Calculated properties

rVV10 run on Ti₂TeSe₆ (C2/m, monoclinic), atomically thin sheet, 3-layer finished: ionisation energy = 5.48 eV
PBEsol+SOC run on Mg2STe (R3m), (11-20) surface, 10.6 Å film finished: ionisation energy = 5.41 eV
HISS run on PbKF₂Br (Cmcm, orthorhombic), (1 0 0) slab, film thickness 11.9 Å finished: ionisation energy = 7.39 eV
LDA run on Li₂KSb, slab model of the (010) surface, about 14 Å thick, orientation given in the ordered crystal's axes, with indium in place of the outermost lithium finished: ionisation energy = 4.21 eV
LDA run on Bi₂SeO₆ (Ccce, orthorhombic), (1 1 0) slab, film thickness 8.0 Å finished: ionisation energy = 6.93 eV
GGA-PBEsol run on Zn₂MgO₃ (Cc, monoclinic), (0 1 0) slab, film thickness 4.8 Å finished: ionisation energy = 5.42 eV
r²SCAN run on SnGe₂ (C2/m, monoclinic), (1 0 0) slab, d_slab = 18.9 Å, hydrogen termination finished: ionisation energy = 4.35 eV
HSE06+D3(BJ) run on Hf₂SSe₃ (P2₁/m, monoclinic), atomically thin sheet, 2-layer finished: ionisation energy = 6.23 eV